| Compound | Space group | Case | Functional | Remark | Result |
|---|---|---|---|---|---|
| cubic BAs | F-43m | La on B's site | G0W0@r2SCAN + r2SCAN relaxation energies | not converged with the cell's size; less sure for a partly filled d or f shell; not checked against measurements | transition level above valence band (+1/0) 0.47 eV |
| isolated neutral Na–Ba atom pair | - | putative electronic ground state | scalar-relativistic r2SCAN | - | energy of the next electron configuration found above the lowest (0.5 Å apart) 0.15 eV; energy of the next electron configuration found above the lowest (0.6 Å apart) 0.38 eV; energy of the next electron configuration found above the lowest (0.7 Å apart) 0.06 eV; energy of the next electron configuration found above the lowest (0.8 Å apart) 0.01 eV; energy of the next electron configuration found above the lowest (0.9 Å apart) 0.07 eV; energy of the next electron configuration found above the lowest (1 Å apart) 0.04 eV |